SrIrAl4 [Pmma, orthorhombic] was studied in DFT (r2SCAN), where its ΔH_f equals -0.62 eV/atom.